Computed values

Within HSE, FeCo2PdN (iron cobalt palladium nitride) in P4/mmm, tetragonal is found to have a net magnetic moment of 1.42 μB per atom.

Within HSE, ordered Ga0.25Al0.75As0.75Sb0.25 in R3m, rhombohedral is found to have a theoretical smallest direct gap of 1.285 eV.

hR24-WB3 in R-3m was studied in PET-OMat-S (machine-learned potential), where its lowest optical phonon at the zone centre (negative if imaginary) equals 171.5 cm⁻¹.

InGaAlAs3 (indium gallium aluminum arsenide) in P63mc, hexagonal was studied in r²SCAN (remark: doubtful), where its static dielectric constant equals 12.7.

Within EAM (force field), intermetallic Ni5Al3 in Cmmm, orthorhombic (+3% biaxial strain in the (010) plane) is found to have an energy relative to the unstrained cell of 16.82 meV/atom and a mean in-plane stress, positive in tension of 7.470 GPa.

intermetallic Zr3RuZn2 in P4/mmm, tetragonal was studied in r2SCAN+rVV10, where its density of states within about 0.2 eV of the Fermi level equals 0.356 states/eV per atom.

B19 MoIr in Pmma (-2% uniaxial strain along [001]) was studied in r²SCAN (remark: without LO-TO splitting), where its highest zone-center phonon frequency equals 236 cm⁻¹.

intermetallic NiPdIn4 in P4/mmm, tetragonal was studied in HSE, where its volume equals 20.7 Å³ per atom.

Within r2SCAN+D3(BJ), HfCl2IBr in Pc is found to have a mean electron effective mass of 2.18 electron masses.

Within MACE-MPA-0 (machine-learned potential), In2BNP2 in Cm, monoclinic is found to have a volume of 17.3 Å³ per atom.

Ti2GaN (titanium gallium nitride) in P63/mmc, hexagonal was studied in GGA-PBEsol, where its volume equals 12.7 Å³ per atom.

Li4OBrI in I4mm, tetragonal was studied in HSE, where its theoretical band gap equals 5.39 eV.

Within r²SCAN, CaLa2AuAl3Ge2 in Amm2, orthorhombic is found to have a density of 6.049 g/cm³, a mean distance to the nearest neighbour of 2.845 Å, a lattice constant a of 4.426 Å, a lattice constant b of 12.26 Å, a lattice constant c of 7.497 Å and a mean distance from the Au site to its 9 nearest neighbours of 2.870 Å.

Within r²SCAN, MgHg3S2Te2 in Pm is found to have a volume of 29.9 Å³ per atom.

Within r²SCAN, Hf8Ga2SiGe in P422 is found to have a density of states within about 0.4 eV of the Fermi level of 0.698 states/eV per atom, a highest zone-centre vibration of the computed cell of 316.7 cm⁻¹ and an energy of mixing from Hf4GaSi and Hf4GaGe in the I422 structure of -1.149 meV/atom.

NaIrS2 in R3m was studied in evGW0@r2SCAN, where its theoretical smallest direct gap equals 1.880 eV.

ordered Mg0.5Cd0.5PtIn in P-4m2, tetragonal (-2% biaxial strain in the (001) plane) was studied in GGA-PBEsol, where its volume equals 20.8 Å³ per atom.

Within AM05, intermetallic TaRhPtCu in F-43m, cubic is found to have a density of states within about 0.2 eV of the Fermi level of 0.742 states/eV per atom and a mean Fermi velocity of 3.629 10⁵ m/s.

Within HSE, B2NP in P-4m2, tetragonal (at 2 GPa) is found to have a change in volume of -0.813 %.

MgY2ScAs in P4/mmm was studied in SevenNet-0 (machine-learned potential), where its volume equals 30.2 Å³ per atom.

Within PET-MAD-S 1.6+D3(BJ) (machine-learned potential), In7P3AsSb3 in R3m, rhombohedral is found to have a bulk modulus of 54 GPa.

Within PET-OMAD-S (machine-learned potential), Zn6STe5 in C222 is found to have a shear modulus (Hill average) of 24.39 GPa, a Young's modulus (Hill average) of 63.33 GPa, a Poisson's ratio (Hill average) of 0.298, a longitudinal speed of sound in a polycrystal of 3.902 km/s, a transverse speed of sound in a polycrystal of 2.092 km/s and an elastic Debye temperature of 233.6 K.

Within r²SCAN, InPS3Se in P1, triclinic (remark: without LO-TO splitting) is found to have a highest zone-center phonon frequency of 543 cm⁻¹.

Within LDA, Cs2ZnF5 (cesium zinc fluoride) in P4/mmm, tetragonal (-1% biaxial strain in the (001) plane) is found to have a lowest optical phonon at the zone centre (negative if imaginary) of 64.87 cm⁻¹.